MgHfTiAg [Cmm2] by TM -> cell volume per atom 18.9 Å3/atom
CdNb2O6 [C2/m] by GGA-PBEsol -> cell volume per atom 13.3 Å3/atom
HfW$_2$O$_8$ [P$\bar{3}$m1] by r2SCAN+D3(BJ) -> cell volume per atom 15.9 Å3/atom
Ca$_2$ZrSnS$_6$ [P2$_1$/c] by GGA-PBEsol -> cell volume per atom 21.6 Å3/atom